First-principles data

Task: estimate the HSEsol result for Ta2Nb2Mo3Pt in No. 47.
Answer: S-wave velocity of the polycrystalline material 2.850 km s⁻¹ and ΘD (elastic) 375.6 K

Task: estimate the HSE06 hybrid DFT result for Ta2Si in I4/mcm (+2.4% biaxial strain in the (110) plane).
Answer: theoretical bandgap energy 0.00 eV
In experiments on unstrained Ta2Si (I4/mcm), the band gap is 0 eV (metallic, no gap).

Q: What does WC give for Mg2ScCu in No. 99 (remark: doubtful)?
A: The mean Fermi speed is 5.269 10⁵ m/s.

Q: What does HSE06 hybrid DFT give for LuBiO4 in No. 13 (remark: doubtful)?
A: The theoretical minimum direct band gap is 2.368 eV, the hole conductivity effective mass (directional harmonic mean) is 1.988 mₑ, the G_Hill is 28.51 GPa, the Young's modulus E in the Hill approximation is 80.52 GPa, the polycrystalline Poisson's ratio ν (Hill average) is 0.412 and the aggregate compressional wave velocity VP is 4.402 km s⁻¹.

Task: estimate the MACE-MPA-0+D3(BJ) (machine-learned potential) result for ZrS2 in P63mc (-4.5% biaxial strain in the (0001) plane).
Answer: cell volume per atom 20.9 Å³/atom

Q: What does MN15-L give for ScGaAlN3 in No. 107 (remark: doubtful)?
A: The average electron effective mass is 0.31 mₑ.

Task: estimate the DFT-LDA result for Ga4N3P in No. 156.
Answer: average DOS within approximately ±0.2 eV of the Fermi level 0.058 states/eV per atom

Task: estimate the rev-vdW-DF2 result for Ga3SeS2 in No. 2.
Answer: average electron effective mass 0.16 mₑ

Task: estimate the r2SCAN meta-GGA result for CsVBr6 in No. 12.
Answer: formation energy -1.22 eV per atom

Q: What does PET-OMat-S (machine-learned potential) give for L12 MnNi3 (+2% strain applied along the [001] axis)?
A: The lowest zone-centre optic mode frequency (negative when imaginary) is 203.4 1/cm.

Q: What does HSE06 hybrid DFT give for HfCuGa in No. 187?
A: The formation energy is -0.43 eV per atom.

Task: estimate the r2SCAN meta-GGA result for Ba2InO3Br in No. 129 (remark: without LO-TO splitting).
Answer: highest phonon wavenumber at q = 0 (without LO–TO splitting) 577 1/cm